Relaxed structures from a DFT study of HBr adsorbed on fluorinated bixbyite Y2O3(111), with 9.3 F per nm²

They can include metastable forms and reference structures, such as a clean host or a free molecule. Learned potentials proposed many of the starting structures, and made any amorphous part.

A slab (BrF18HO63Y48), relaxed in r2SCAN+rVV10 with the first 40 atoms held:
131
Lattice="14.9658 0 0 -7.4829 12.9608 0 0 0 25" pbc="T T F"
O -0.028 6.558 5
O -1.793 9.699 5
O 1.81 9.658 5.001
O 3.585 6.307 5.317
O -3.818 6.697 5.316
O 0.222 12.912 5.317
O 9.199 3.11 5.449
O 7.665 6.412 5.45
O 10.955 0.029 5.457
O 5.573 3.434 5.451
O 2.027 3.454 5.459
O 9.457 9.473 5.458
Y 7.277 2.026 5.811
Y 9.565 5.29 5.811
Y 5.596 5.64 5.811
Y -0.003 8.639 5.75
Y -1.866 5.791 5.893
Y 3.393 8.45 5.894
Y -1.538 11.675 5.894
Y 11.103 2.109 6.04
Y 3.754 2.286 6.041
Y 1.62 5.535 6.039
Y 7.582 8.562 6.041
Y -3.504 8.785 6.039
Y 1.873 11.597 6.039
Y 0.318 2.337 6.259
Y -5.621 11.512 6.259
Y 5.294 12.068 6.259
O 1.976 0.774 6.368
O 13.301 1.325 6.368
O 7.161 10.857 6.368
O 5.379 0.816 6.641
O 11.563 4.25 6.64
O 5.496 7.889 6.642
O -0.355 4.382 6.806
O 3.86 10.463 6.805
O -3.515 11.072 6.805
O -1.696 7.598 7.076
O 1.743 7.694 7.076
O -0.058 10.624 7.076
O 7.564 2.275 7.993
O 5.689 5.311 7.969
O 9.236 5.386 7.988
O 11.046 1.883 8.208
O 3.572 2.447 8.209
O 7.802 8.626 8.207
O 1.979 5.152 8.342
O -4.026 8.645 8.35
O 0.316 2.218 8.421
O -5.744 11.548 8.416
O 2.046 12.114 8.352
O 5.401 12.134 8.421
Y 2.059 0.859 8.831
Y 13.177 1.357 8.843
Y 11.037 4.168 8.834
Y 5.822 7.451 8.818
Y 5.578 1.322 8.909
Y 7.2 10.742 8.856
Y 0.003 4.375 9.001
Y -3.709 10.755 8.995
Y 3.691 10.783 8.991
Y 3.944 4.466 9.114
Y 9.368 7.299 9.126
Y 9.113 1.172 9.152
Y 7.494 4.316 9.166
Y 1.855 7.288 9.186
Y -2.1 7.703 9.199
Y 0.244 10.932 9.206
O -3.525 12.886 9.589
F 14.957 0.006 9.693
O -1.971 3.466 9.683
O -0.199 6.561 9.682
O 1.917 9.521 9.7
O 5.451 9.511 9.67
O -1.704 9.854 9.724
O 7.236 0.04 9.756
O 11.293 6.218 9.841
O 3.919 6.671 9.816
O 5.686 3.298 9.89
O 7.431 6.433 9.944
O 9.356 3.274 9.984
O 12.915 0.997 11.129
O 1.911 1.205 11.12
O 7.582 10.688 11.161
O 0.185 4.285 11.281
O -3.947 10.668 11.289
O 3.754 11.04 11.282
O 3.554 4.272 11.35
O 9.389 7.715 11.377
O 9.408 0.887 11.491
O 5.489 1.162 11.509
O 1.825 7.433 11.494
O -1.958 7.657 11.514
O 7.491 4.325 11.632
F 5.67 7.57 11.607
O 0.174 10.888 11.583
F 11.191 4.268 11.698
Y 3.691 0.009 11.789
Y 5.622 9.83 11.822
Y 0.02 0.129 11.91
Y -1.715 3.16 11.901
Y -0.076 6.459 11.929
Y 1.93 9.624 11.926
Y 7.289 0.072 12.018
Y 5.527 3.259 12.037
Y 3.656 6.392 12.006
Y -3.742 6.56 12.028
Y -1.828 9.795 11.954
Y 9.273 3.145 12.116
Y 7.562 6.444 12.077
Y 11.307 0.034 12.242
Y 9.311 9.757 12.247
Y 1.76 3.145 12.315
O -0.088 2.049 12.89
F -1.837 5.314 12.93
F 3.827 8.693 12.874
F -2.085 11.84 12.909
F 0.01 8.636 12.998
F 5.778 11.877 12.997
F -5.709 12.002 13.005
F 7.46 2.157 13.068
F 11.307 2.152 13.123
F 5.496 5.46 13.063
F 9.422 5.511 13.106
F 7.418 8.703 13.115
F 3.609 2.127 13.176
F 1.853 5.337 13.211
F -3.825 8.667 13.22
F 2.643 11.369 13.645
H 1.799 11.784 14.258
Br 0.45 12.542 14.946

A slab (BrF18HO63Y48), relaxed in r2SCAN+rVV10 with the first 40 atoms held:
131
Lattice="14.9658 0 0 -7.4829 12.9608 0 0 0 25" pbc="T T F"
O -0.028 6.558 5
O -1.793 9.699 5
O 1.81 9.658 5.001
O 3.585 6.307 5.317
O -3.818 6.697 5.316
O 0.222 12.912 5.317
O 9.199 3.11 5.449
O 7.665 6.412 5.45
O 10.955 0.029 5.457
O 5.573 3.434 5.451
O 2.027 3.454 5.459
O 9.457 9.473 5.458
Y 7.277 2.026 5.811
Y 9.565 5.29 5.811
Y 5.596 5.64 5.811
Y -0.003 8.639 5.75
Y -1.866 5.791 5.893
Y 3.393 8.45 5.894
Y -1.538 11.675 5.894
Y 11.103 2.109 6.04
Y 3.754 2.286 6.041
Y 1.62 5.535 6.039
Y 7.582 8.562 6.041
Y -3.504 8.785 6.039
Y 1.873 11.597 6.039
Y 0.318 2.337 6.259
Y -5.621 11.512 6.259
Y 5.294 12.068 6.259
O 1.976 0.774 6.368
O 13.301 1.325 6.368
O 7.161 10.857 6.368
O 5.379 0.816 6.641
O 11.563 4.25 6.64
O 5.496 7.889 6.642
O -0.355 4.382 6.806
O 3.86 10.463 6.805
O -3.515 11.072 6.805
O -1.696 7.598 7.076
O 1.743 7.694 7.076
O -0.058 10.624 7.076
O 7.537 2.264 7.989
O 5.66 5.318 7.98
O 9.223 5.389 7.973
O 11.051 1.886 8.203
O 3.579 2.447 8.215
O 7.79 8.616 8.214
O 1.978 5.167 8.347
O -4.044 8.645 8.345
O 2.041 12.104 8.338
O 0.325 2.217 8.422
O -5.742 11.56 8.414
O 5.411 12.14 8.416
Y 2.068 0.864 8.844
Y 11.032 4.171 8.832
Y 5.816 7.451 8.838
Y 7.203 10.747 8.844
Y 5.593 1.308 8.915
Y 13.181 1.36 8.851
Y 0.006 4.375 8.991
Y -3.718 10.759 8.986
Y 3.698 10.795 8.988
Y 9.121 1.173 9.113
Y 7.476 4.304 9.143
Y 3.925 4.472 9.134
Y 9.357 7.291 9.124
Y 1.833 7.329 9.207
Y -2.113 7.697 9.187
Y 0.24 10.877 9.206
O -3.504 12.893 9.613
F 0 0.01 9.7
O -1.97 3.471 9.673
O -0.201 6.551 9.676
O 1.955 9.546 9.71
O 5.46 9.523 9.654
O -1.747 9.849 9.685
O 11.28 6.218 9.831
O -0.222 12.946 9.785
O 5.671 3.283 9.901
O 9.325 3.313 9.945
O 7.435 6.389 9.949
O 3.871 6.695 9.854
O 12.926 1.008 11.129
O 1.939 1.203 11.134
O 7.612 10.69 11.144
O 9.468 0.958 11.334
O 0.183 4.267 11.27
O -3.948 10.691 11.298
O 3.796 11.044 11.307
O 3.549 4.283 11.371
O 9.382 7.715 11.374
O -1.955 7.648 11.477
F 5.714 7.564 11.533
O 5.591 1.134 11.586
O 1.725 7.543 11.602
O 0.083 10.704 11.603
O 7.464 4.265 11.716
F 11.19 4.255 11.657
Y 3.743 0.025 11.813
Y 5.664 9.828 11.807
Y 0.022 0.129 11.916
Y -1.723 3.138 11.892
Y -0.1 6.402 11.918
Y -1.947 9.788 11.93
Y 5.504 3.245 12.043
Y 3.606 6.44 12.038
Y -3.744 6.549 12.012
Y 2.032 9.774 12.004
Y -0.045 12.934 12.005
Y 9.286 3.123 12.085
Y 7.552 6.414 12.083
Y 9.299 9.758 12.246
Y 11.254 0.051 12.253
Y 1.76 3.137 12.319
F 3.936 8.687 12.788
O -0.082 2.048 12.894
F -1.865 5.295 12.914
F 5.466 5.502 13.049
F -2.018 11.823 12.973
F 5.789 11.879 12.993
F -5.699 11.998 13.013
F 11.291 2.161 13.127
F 9.436 5.51 13.086
F 7.419 8.701 13.109
F 1.973 11.957 13.143
F 7.689 1.946 13.186
F 3.625 2.117 13.175
F 1.815 5.333 13.186
F -3.818 8.676 13.189
F -0.615 8.321 13.534
H 0.189 8.653 14.168
Br 1.656 9.214 14.939

A slab (BrF18HO63Y48), relaxed in r2SCAN+rVV10 with the first 40 atoms held:
131
Lattice="14.9658 0 0 -7.4829 12.9608 0 0 0 25" pbc="T T F"
O -0.028 6.558 5
O -1.793 9.699 5
O 1.81 9.658 5.001
O 3.585 6.307 5.317
O -3.818 6.697 5.316
O 0.222 12.912 5.317
O 9.199 3.11 5.449
O 7.665 6.412 5.45
O 10.955 0.029 5.457
O 5.573 3.434 5.451
O 2.027 3.454 5.459
O 9.457 9.473 5.458
Y 7.277 2.026 5.811
Y 9.565 5.29 5.811
Y 5.596 5.64 5.811
Y -0.003 8.639 5.75
Y -1.866 5.791 5.893
Y 3.393 8.45 5.894
Y -1.538 11.675 5.894
Y 11.103 2.109 6.04
Y 3.754 2.286 6.041
Y 1.62 5.535 6.039
Y 7.582 8.562 6.041
Y -3.504 8.785 6.039
Y 1.873 11.597 6.039
Y 0.318 2.337 6.259
Y -5.621 11.512 6.259
Y 5.294 12.068 6.259
O 1.976 0.774 6.368
O 13.301 1.325 6.368
O 7.161 10.857 6.368
O 5.379 0.816 6.641
O 11.563 4.25 6.64
O 5.496 7.889 6.642
O -0.355 4.382 6.806
O 3.86 10.463 6.805
O -3.515 11.072 6.805
O -1.696 7.598 7.076
O 1.743 7.694 7.076
O -0.058 10.624 7.076
O 7.536 2.295 7.993
O 5.659 5.302 7.977
O 9.225 5.387 7.983
O 11.06 1.9 8.207
O 3.572 2.453 8.222
O 7.795 8.615 8.209
O -4.045 8.638 8.343
O 2.052 12.12 8.332
O 0.328 2.22 8.432
O 1.98 5.16 8.355
O -5.745 11.546 8.416
O 5.402 12.134 8.417
Y 2.066 0.851 8.838
Y 11.043 4.176 8.837
Y 5.825 7.45 8.813
Y 7.195 10.737 8.844
Y 5.586 1.328 8.924
Y 13.176 1.357 8.862
Y 0.022 4.372 9.028
Y -3.713 10.749 8.989
Y 3.689 10.79 8.991
Y 9.124 1.19 9.11
Y 9.357 7.289 9.131
Y 7.474 4.31 9.165
Y 3.922 4.471 9.157
Y 1.848 7.305 9.194
Y -2.118 7.699 9.187
Y 0.237 10.92 9.182
O -3.503 12.882 9.592
O 7.267 0.035 9.73
F 14.955 -0.001 9.679
O -1.945 3.48 9.709
O -0.21 6.561 9.681
O 1.919 9.539 9.699
O 5.448 9.509 9.656
O -1.73 9.843 9.68
O 11.282 6.215 9.841
O 3.923 6.683 9.817
O 5.648 3.313 9.932
O 9.341 3.313 9.958
O 7.419 6.406 9.963
O 12.877 0.979 11.114
O 1.926 1.137 11.131
O 7.58 10.677 11.151
O -3.925 10.669 11.305
O 3.761 11.017 11.291
O 9.44 0.947 11.364
O 0.259 4.323 11.389
O 9.379 7.708 11.374
O 5.593 1.137 11.506
O 3.501 4.322 11.481
O 1.822 7.459 11.481
O -1.981 7.67 11.497
O 0.097 10.841 11.49
F 5.686 7.595 11.593
O 7.472 4.269 11.701
F 11.192 4.257 11.693
Y 5.62 9.836 11.814
Y -3.726 12.952 11.797
Y -0.015 0.063 11.89
Y -1.713 3.143 11.919
Y -0.11 6.521 11.919
Y 1.905 9.703 11.943
Y -1.851 9.802 11.926
Y 7.416 0.02 11.96
Y 3.702 6.487 11.991
Y -3.751 6.553 12.029
Y 9.287 3.128 12.097
Y 5.51 3.233 12.073
Y 7.559 6.418 12.097
Y 11.225 0.012 12.256
Y 9.31 9.748 12.252
Y 1.755 2.987 12.368
O -0.132 1.969 12.837
F -1.856 5.339 12.913
F 3.824 8.733 12.89
F -0.018 8.664 13.003
F -1.986 11.84 12.969
F 5.747 11.854 13.004
F -5.714 11.967 13.005
F 3.69 1.977 13.089
F 11.274 2.137 13.134
F 5.522 5.512 13.059
F 9.425 5.51 13.103
F 7.426 8.693 13.118
F 7.621 1.992 13.177
F -3.847 8.65 13.226
F 2.009 11.801 13.216
F 1.86 6.036 13.608
H 1.86 5.237 14.321
Br 1.847 3.71 15.197

A slab (BrF18HO63Y48), relaxed in r2SCAN+rVV10 with the first 40 atoms held:
131
Lattice="14.9658 0 0 -7.4829 12.9608 0 0 0 25" pbc="T T F"
O -0.028 6.558 5
O -1.793 9.699 5
O 1.81 9.658 5.001
O 3.585 6.307 5.317
O -3.818 6.697 5.316
O 0.222 12.912 5.317
O 9.199 3.11 5.449
O 7.665 6.412 5.45
O 10.955 0.029 5.457
O 5.573 3.434 5.451
O 2.027 3.454 5.459
O 9.457 9.473 5.458
Y 7.277 2.026 5.811
Y 9.565 5.29 5.811
Y 5.596 5.64 5.811
Y -0.003 8.639 5.75
Y -1.866 5.791 5.893
Y 3.393 8.45 5.894
Y -1.538 11.675 5.894
Y 11.103 2.109 6.04
Y 3.754 2.286 6.041
Y 1.62 5.535 6.039
Y 7.582 8.562 6.041
Y -3.504 8.785 6.039
Y 1.873 11.597 6.039
Y 0.318 2.337 6.259
Y -5.621 11.512 6.259
Y 5.294 12.068 6.259
O 1.976 0.774 6.368
O 13.301 1.325 6.368
O 7.161 10.857 6.368
O 5.379 0.816 6.641
O 11.563 4.25 6.64
O 5.496 7.889 6.642
O -0.355 4.382 6.806
O 3.86 10.463 6.805
O -3.515 11.072 6.805
O -1.696 7.598 7.076
O 1.743 7.694 7.076
O -0.058 10.624 7.076
O 7.542 2.292 7.984
O 5.669 5.31 7.973
O 9.227 5.401 7.979
O 11.058 1.895 8.202
O 3.568 2.447 8.219
O 7.796 8.621 8.209
O 2.056 12.118 8.33
O 0.315 2.213 8.426
O 1.979 5.155 8.354
O -4.034 8.647 8.354
O -5.743 11.55 8.42
O 5.404 12.136 8.418
Y 13.175 1.357 8.846
Y 11.031 4.186 8.822
Y 5.816 7.448 8.822
Y 7.197 10.736 8.837
Y 2.058 0.869 8.859
Y 5.586 1.321 8.923
Y 0.022 4.36 9.026
Y -3.71 10.759 8.999
Y 3.69 10.787 8.989
Y 9.123 1.188 9.103
Y 3.933 4.466 9.141
Y 9.363 7.302 9.131
Y 7.48 4.317 9.153
Y 1.85 7.305 9.198
Y -2.098 7.695 9.2
Y 0.24 10.917 9.182
O -3.532 12.903 9.619
O 7.268 0.031 9.725
O -1.977 3.48 9.678
O -0.193 6.531 9.711
O 1.925 9.546 9.691
O 5.459 9.512 9.665
O -1.726 9.843 9.69
F 7.479 12.955 9.668
O 11.288 6.224 9.84
O 3.911 6.672 9.826
O 5.674 3.302 9.902
O 9.342 3.311 9.947
O 7.421 6.417 9.958
O 12.95 1.009 11.132
O 1.862 1.195 11.207
O 7.579 10.721 11.169
O -3.927 10.685 11.315
O 3.773 11.029 11.287
O 9.452 0.947 11.357
O 0.173 4.193 11.355
O 3.552 4.272 11.408
O 9.382 7.724 11.373
O 5.595 1.131 11.491
O 1.818 7.505 11.478
O -1.955 7.662 11.514
O 0.102 10.844 11.496
F 5.667 7.584 11.607
O 7.485 4.284 11.678
F 11.187 4.268 11.663
Y 3.74 0.033 11.822
Y 5.614 9.826 11.823
Y 0.019 0.017 11.863
Y -1.782 3.178 11.862
Y 1.909 9.706 11.946
Y -1.839 9.798 11.937
Y 7.415 0.02 11.955
Y 5.536 3.231 12.048
Y 3.643 6.438 12.019
Y -0.052 6.469 11.959
Y -3.741 6.572 12.029
Y 9.282 3.135 12.085
Y 7.551 6.426 12.09
Y 11.239 0.016 12.253
Y 9.324 9.754 12.262
Y 1.838 3.202 12.473
F -1.866 5.32 12.902
F 3.819 8.737 12.899
F 5.51 5.485 13.043
F -0.004 8.661 13.021
F -1.988 11.851 12.964
F 5.75 11.86 13.002
F -5.718 11.97 13.021
O -0.264 1.92 13.067
F 3.741 2.054 13.073
F 11.275 2.155 13.107
F 1.833 5.495 13.111
F 9.431 5.513 13.087
F 7.422 8.707 13.104
F 7.613 2.006 13.152
F -3.841 8.658 13.227
F 2.036 11.822 13.218
H -0.036 2.079 14.007
Br 1.52 3.108 15.266
